Simulation summary

a mean-field microkinetic model on rev-vdW-DF2 (worse than guessing on published processes) predicts that Ti$_5$Si$_3$ thermal ALD (Ti(N(CH$_3$)$_2$)4 pulse, then Si$_3$H$_8$ pulse) on the Si/Ti-terminated (0001) face of Ti$_5$Si$_3$ (doses: 10 Pa for 2 s then 100 Pa for 10 s, with 5 s purges) (remark: this model missed its lab check; the model has no sink for the precursor's carbon, so any that stays limits growth; no growth of Ti5Si3; that may be false, as this functional puts deposition too far uphill) has a net growth per cycle (GPC) of Si at 200 °C of 0.00 atoms/nm² and a net growth per cycle (GPC) of Ti at 200 °C of 0.00 atoms/nm².
a mean-field microkinetic model on optB88-vdW//rev-vdW-DF2 (worse than guessing on published processes) gives thermal ALD of ZrSi2 on Si-terminated ZrSi2(021) (axes c < a < b) from ZrCp2Cl2, then SiH4 (doses: 10 Pa for 2 s then 100 Pa for 10 s, with 5 s purges) (remark: this model missed its lab check; the model has no sink for the precursor's carbon, so any that stays limits growth; no growth of ZrSi2, with solid SiC favoured; that may be false, as this functional puts deposition too far uphill) a net growth per cycle (GPC) of Si at 100 °C of 0.00 atoms/nm², a net growth per cycle (GPC) of Zr at 100 °C of 0.00 atoms/nm², a net growth per cycle (GPC) of Si at 200 °C of 0.00 atoms/nm², a net growth per cycle (GPC) of Zr at 200 °C of 0.00 atoms/nm², a net growth per cycle (GPC) of Si at 300 °C of 0.00 atoms/nm² and a net growth per cycle (GPC) of Zr at 300 °C of 0.00 atoms/nm².